DFT results

tetragonal Ti$_{2}$Ag$_{5}$ in I4/mmm, No. 139 by BEEF-vdW → average DOS within approximately ±0.2 eV of the Fermi level 0.410 states/eV per atom
tetragonal CaMg$_{5}$La$_{4}$ in P4/mmm, No. 123, (101) slab, film 15.4 angstroms in thickness by r2SCAN → average DOS within approximately ±0.2 eV of the Fermi level 1.004 states/eV per atom
monoclinic Pd$_{2}$Au$_{8}$Al in C2/m, No. 12, (100) slab, film 20.7 angstroms in thickness by HSEsol → average DOS within approximately ±0.2 eV of the Fermi level 0.301 states/eV per atom
tetragonal MgSc$_{2}$Fe in P4/mmm, No. 123, (110) slab, film 4.4 angstroms in thickness by r2SCAN → average DOS within approximately ±0.2 eV of the Fermi level 1.180 states/eV per atom, spin polarization near E$_{F}$ -36.57 %, highest spin magnetic moment among all atomic sites 2.479 Bohr magnetons
HfAu$_{2}$Zn, film, in (110) orientation,, ~9 Å thick, outermost Hf replaced by Zr by optPBE-vdW → average DOS within approximately ±0.2 eV of the Fermi level 0.643 states/eV per atom
monoclinic MnCu$_{2}$Zn$_{6}$ in C2/m, No. 12, (010) slab, film 3.8 angstroms in thickness by vdW-DF-cx (remark: not the ground state) → average DOS within approximately ±0.2 eV of the Fermi level 0.480 states/eV per atom, highest spin magnetic moment among all atomic sites 3.747 Bohr magnetons
trigonal Mn$_{2}$CoO$_{6}$ in P$\bar{3}$1m, No. 162 by rev-vdW-DF2+SOC (remark: doubtful: the run may have ended in a false, metastable or unconverged electronic or spin state) → average DOS within approximately ±0.2 eV of the Fermi level 0.391 states/eV per atom
ScTi2Co3 in P4/mmm, (101) surface, 11.3 Å film by r2SCAN (remark: doubtful) → average DOS within approximately ±0.2 eV of the Fermi level 0.521 states/eV per atom, spin polarization near E$_{F}$ 43.19 %, highest spin magnetic moment among all atomic sites 1.456 Bohr magnetons
LaPdBi2, (101) film, about 8 Å thick (on the ordered crystal's own axes), with As for the outermost Bi by PBEsol (remark: doubtful) → average DOS within approximately ±0.2 eV of the Fermi level 0.385 states/eV per atom
tetragonal Pt$_{4}$NiAg in P4/mmm, No. 123, (110) slab, film 5.8 angstroms in thickness by PBEsol → average DOS within approximately ±0.2 eV of the Fermi level 1.550 states/eV per atom, spin polarization near E$_{F}$ -21.56 %, highest spin magnetic moment among all atomic sites 0.684 Bohr magnetons
tetragonal Mn$_{4}$RhCo$_{3}$ in I4/mmm, No. 139 by PBEsol → average DOS within approximately ±0.2 eV of the Fermi level 0.748 states/eV per atom, spin polarization near E$_{F}$ 78.58 %, Hill-averaged shear modulus G$_{H}$ 105.9 GPa, E$_{Hill}$ 273.7 GPa, elastic stiffness coefficient c$_{11}$ 378.5 GPa, elastic stiffness coefficient c$_{12}$ 105.2 GPa
Ag2Al in C2/m by r2SCAN → average DOS within approximately ±0.2 eV of the Fermi level 0.265 states/eV per atom